With r2SCAN meta-GGA, we obtain for the Mg_Ru-O_i pair in elemental ruthenium (P63/mmc) (cell with 96 lattice sites, defect–defect distance 3.11 Å, 2 bridging host atoms, O 4-fold coordinated to Ru) a relaxation volume change ΔV_rel on pairing of 0.0 Å^3, a maximum host-atom displacement of 0.38 Å, a QTAIM atomic charge q(Mg) of 1.53 e, a d_min(Mg-Ru) of 2.68 Å, a Mg off-site displacement of 0.02 Å and a QTAIM atomic charge q(O) of -0.96 e.

Calculations on the Mn-F complex (substitutional Mn and off-center substitutional F on two Co sites) in cobalt metal (Fm-3m) (4.25 Å pair in a 108-site cell, parent sites 3.51 Å apart, no host atom common to both first shells, F–Co coordination number 4) with r2SCAN meta-GGA yield a relaxation volume change ΔV_rel on pairing of 0.3 Å^3, a maximum host-atom displacement of 0.07 Å, a QTAIM atomic charge q(Mn) of 0.47 e, a d_min(Mn-Co) of 2.52 Å, a Mn off-site displacement of 0.00 Å and a QTAIM atomic charge q(F) of -0.75 e.

Calculations on the Mo-Mo pair (Mo on Cu's site) in Cu (Fm-3m) (108-site supercell, 2.37 Å apart, on lattice sites 2.53 Å apart, sharing 4 host neighbours) with r2SCAN meta-GGA yield a relaxation volume change ΔV_rel on pairing of 0.5 Å^3, a maximum host-atom displacement of 0.14 Å, a QTAIM atomic charge q(Mo) of 0.48 e, a d_min(Mo-Cu) of 2.59 Å and a Mo off-site displacement of 0.08 Å.

With r2SCAN meta-GGA, we obtain for the Mg_Mo-C_i pair in molybdenum (Im-3m) (cell with 108 lattice sites, defect–defect distance 2.24 Å, 4 bridging host atoms, C 5-fold coordinated to Mo) a relaxation volume change ΔV_rel on pairing of 0.3 Å^3, a maximum host-atom displacement of 0.36 Å, a QTAIM atomic charge q(Mg) of 1.53 e, a d_min(Mg-Mo) of 2.80 Å, a Mg off-site displacement of 0.04 Å and a QTAIM atomic charge q(C) of -1.55 e.